DFT results

At the PBEsol0 level, AgCs2CuPo2 (No. 115) (remark: doubtful: it includes the strain energy of another functional's geometry) shows a mixing energy relative to CsAgPo and CsCuPo in the P4/nmm structure of 15.40 meV per atom.

At the PBEsol0 level, AgCs4Cu3Po4 (No. 121) (remark: doubtful: it includes the strain energy of another functional's geometry) shows a mixing energy relative to CsAgPo and CsCuPo in the P4/nmm structure of 5.195 meV per atom.

At the HSE06 level, Ag3Cs4CuPo4 (No. 121) (remark: doubtful: it includes the strain energy of another functional's geometry) shows a mixing energy relative to CsAgPo and CsCuPo in the P4/nmm structure of 4.837 meV per atom.